Simulation summary

NbLaCaBaO6 (I-4, no. 82)
functional: r²SCAN
mean electronic dielectric constant ε_∞: 4.458
zero-frequency electronic refractive index (directional average): 2.111
birefringence n_∥ − n_⊥ relative to the optic axis: 0.033

Ag3K2CsC6 (C2/m, no. 12)
functional: r²SCAN
mean electronic dielectric constant ε_∞: 3.196
zero-frequency electronic refractive index (directional average): 1.788

Hg2Cd3MgS6 (P3m1, no. 156)
functional: N12
remark: doubtful
mean electronic dielectric constant ε_∞: 6.605
zero-frequency electronic refractive index (directional average): 2.570

Na6OPo2 (P-3m1, no. 164)
functional: GGA-PBEsol
remark: doubtful
mean electronic dielectric constant ε_∞: 6.266
zero-frequency electronic refractive index (directional average): 2.503

Cs3ScF6 (I4/m)
functional: r²SCAN
mean electronic dielectric constant ε_∞: 2.237
zero-frequency electronic refractive index (directional average): 1.496
birefringence n_∥ − n_⊥ relative to the optic axis: 0.010

Pb3SrSe4 (Cmmm, no. 65)
functional: GGA-PBEsol
remark: doubtful
mean electronic dielectric constant ε_∞: 14.49
zero-frequency electronic refractive index (directional average): 3.807

Ga2Te5 (I4/m, no. 87)
functional: GGA-PBEsol
remark: doubtful
mean electronic dielectric constant ε_∞: 17.17
zero-frequency electronic refractive index (directional average): 4.144

In2ScAl2N5 (R3m), on the lattice of In2GaAl2N5
functional: GGA-PBEsol
remark: doubtful
mean electronic dielectric constant ε_∞: 6.261
zero-frequency electronic refractive index (directional average): 2.502

Zn5MgS4Se2 (P3m1, no. 156), (0001) plane strained biaxially by -1%
functional: r2SCAN+D3(BJ)-ATM
mean electronic dielectric constant ε_∞: 5.387
zero-frequency electronic refractive index (directional average): 2.321
birefringence n_∥ − n_⊥ relative to the optic axis: 0.010

La3NOS2 (C2/m, no. 12)
functional: GGA-PBEsol
mean electronic dielectric constant ε_∞: 6.356
zero-frequency electronic refractive index (directional average): 2.521

RbKNaTaSe4 (I-4)
functional: r²SCAN
mean electronic dielectric constant ε_∞: 3.721
zero-frequency electronic refractive index (directional average): 1.929
birefringence n_∥ − n_⊥ relative to the optic axis: -0.013

Cd3Ca2SrO6 (C2/m, no. 12)
functional: GGA-PBEsol
mean electronic dielectric constant ε_∞: 4.974
zero-frequency electronic refractive index (directional average): 2.230